First-principles data

## Al2Se3 (space group Imm2), (110) surface, 18.1 Å film
HSE03 results
calculated band gap: 2.77 eV
experiment: bulk Al2Se3 (defect wurtzite, P63mc): band gap = 3.1 eV (300 K)

## Ta2Ru (space group P4/mmm), (101) surface, 12.1 Å film
hybrid DFT (HSE06) results
calculated band gap: 0.00 eV